PET-OMAD-S (machine-learned potential) predicts that La<sub>3</sub>Hg<sub>2</sub>Sn<sub>4</sub> (C2/m, monoclinic) (remark: without LO-TO splitting) has a highest-frequency Γ mode without LO–TO splitting of 161 1/cm.

rMS-RPBEl predicts that RuZr<sub>2</sub>N (Immm, orthorhombic) has a calculated energy band gap of 0.00 eV.

LDA predicts that MoAu<sub>5</sub> (P-62m, hexagonal) has a net magnetization of 0.12 μ_B/atom.

PET-OMat-S (machine-learned potential) predicts that KNaPH (P3m1, trigonal) (-1.5% uniaxial strain along [11-20]) has a V/N of 23.6 Å³ per atom.

MGGAC predicts that Sc<sub>2</sub>CoGa (P4/mmm, tetragonal) has a DOS near E<sub>F</sub> (about ±0.2 eV) of 0.414 states/eV per atom, an average electron speed at the Fermi level of 4.572 10⁵ m/s, a spin polarization around the Fermi energy of 9.95 % and a maximum local spin moment of 1.476 μ_B.

LDA gives ordered LiMg<sub>0.5</sub>Cd<sub>0.5</sub>Bi (P-4m2, tetragonal) (remark: without LO-TO splitting) a highest-frequency Γ mode without LO–TO splitting of 308 1/cm.

r²SCAN predicts that ordered Sn<sub>0.5</sub>Ge<sub>0.5</sub>InP<sub>2</sub> (Fmm2, orthorhombic) (+3% biaxial strain in the (001) plane) has a longest Ge bond length in the first coordination shell of 2.377 Å and a relative change in the (001) interplanar spacing of -4.574 %.

MACE-MPA-0 (machine-learned potential) predicts that Al<sub>5</sub>Pt<sub>4</sub>Mn (P4/mmm, tetragonal) (remark: without LO-TO splitting) has a highest-frequency Γ mode without LO–TO splitting of 317 1/cm.

LDA predicts that IrZrTe<sub>4</sub> (P2/m, monoclinic) (remark: doubtful: it includes the strain energy of another functional's geometry) has a heat of formation of -0.47 eV atom⁻¹.

HSE gives C15 EuRh<sub>2</sub> (-3.6% biaxial strain in the (001) plane, other dimensions held) a calculated energy band gap of 0.00 eV.

HSE gives Ti<sub>2</sub>Nb<sub>4</sub>Mo<sub>8</sub>AlAg (C2/m, monoclinic) (-1.6% uniaxial strain along [100]) a calculated energy band gap of 0.00 eV.

MS0 predicts that Fe<sub>2</sub>TlTe<sub>3</sub> (Cmcm, orthorhombic) (spins up-down-up-down) has a net magnetization of 0.00 μ_B/atom.

LDA predicts that Mg4Pb3S6Se (R3m) has a V/N of 27.1 Å³ per atom.

r²SCAN gives MnBr<sub>2</sub> (P4/nbm, tetragonal) a directional harmonic mean hole mass ⟨1/m<sub>h</sub>*⟩⁻¹ of 1.622 mₑ and a maximum local spin moment of 4.556 μ_B. In experiments on MnBr2 (trigonal, P-3m1), the ordered moment is 5 μB (for Mn, 1.35 K).

TASK predicts that Ga4NP3 (P3m1) (remark: doubtful: the gap is so narrow that the bands may be crossed or inverted) has a calculated energy band gap of 0.11 eV.

r²SCAN gives V5Ir (Cmmm) (-1.5% biaxial strain in the (100) plane) a longest V bond length in the first coordination shell of 3.040 Å and a relative change in the (100) interplanar spacing of 1.493 %.